Simulation summary

Compound  Space group  Method  Result
NH4CaBr3  Pnma  r2SCAN+rVV10  hole mass (along a) 0.94 m_e; hole mass (along b) 1.8 m_e; hole mass (along c) 4.4 m_e
CaV4O10  Pmm2  r2SCAN+U  hole mass (along a) 3.9 m_e; hole mass (along b) 34 m_e
In2CuAgTe4  I-4  r2SCAN+rVV10  hole mass (in the ab plane) 0.53 m_e; hole mass (along c) 0.54 m_e
InGeAsS  P3m1  r2SCAN+rVV10  hole mass (in the ab plane) 1.1 m_e; hole mass (along c) 0.15 m_e